Simulation summary

According to HSE06 + SOC, the Al0.1875Ga0.8125N/GaN heterojunction grown on ZnO(0001) has a conduction-band offset (GaN minus Al0.1875Ga0.8125N) of -0.212 eV, a calculated bandgap of Al0.1875Ga0.8125N of 3.342 eV and a calculated bandgap of GaN of 3.036 eV.
According to dielectric-dependent PBE0, the a-Mg0.7Si0.3O1.3–4H-SiC interface (remark: a learned potential made the glass) has a calculated gate dielectric bandgap of 7.026 eV.